Q: What does BEEF-vdW on rescaled rev-vdW-DF2 geometries give for As in place of one Al atom 2.7 Å below the Al-terminated γ-TiAl(110) surface (indices of the four-atom cell) (remark: the same calculation in rev-vdW-DF2 missed its lab check on pure metals)?
A: The substitution energy of As for Al (As referenced to gas-phase AsH<sub>3</sub> minus 3/2 H<sub>2</sub>, Al to solid Al) is -0.77 eV and the segregation energy relative to the equivalent site 5.5 Å below the surface (negative if this site is favored) is 0.07 eV.

Q: What does r2SCAN+rVV10//rev-vdW-DF2 give for the reaction CH<sub>3</sub>Cl(a) → CH<sub>3</sub>(a) + Cl(a) on δ-Ni<sub>2</sub>Si(100), Ni termination, b < a < c axis convention (remark: not checked against measurements)?
A: The reaction energy with each species adsorbed separately is -1.26 eV.

Task: estimate the PBE0-D3(BJ) on r2SCAN+rVV10 geometries result for one Ne atom in amorphous SiO<sub>2</sub> (low density) (remark: not checked against measurements; the glass is a bond-switching model).
Answer: E<sub>sol</sub> (most stable site, vs. free gas, < 0 if bound, median of 5 cells) -0.08 eV

Q: What does RPBE give for interstitial O at the (112)[1-10] symmetric tilt grain boundary in C11b WSi2 (one solute atom per 0.82 nm²) (remark: not checked against measurements)?
A: The Rice-Wang strengthening energy per solute atom (positive = strengthening, negative = embrittling), solute in its most stable site on either fracture surface is -2.92 eV.